{"compound": "Mg3Zn5S5Se3", "space_group": "Pm", "system": "substitutional lithium impurity at the zinc site (site 4 of 5), site fraction 1/10", "method": "PBEsol", "remark": "doubtful", "net spin magnetic moment per cell [μ_B]": 0.090, "highest spin moment of any atom [μ_B]": 0.018}